At the DD-PBE0 on HSE06 geometries level, a vacancy–antimony defect pair (V_Ge–Sb_Ge) in diamond-cubic germanium (Fd-3m) (at the measured lattice, charge -1, spin 1, about C3v symmetry, nucleus: Ge with 3 Ge at 2.48 to 2.50 Å, with the most spin, mean of 3 alike) (remark: the ground state is unsure; probably depends on the cell's size; the isotropic part lacks core polarization) shows an a_iso(⁷³Ge) of -66.7 MHz and an anisotropic ⁷³Ge hyperfine coupling constant b (A∥ = a + 2b) of -3.75 MHz.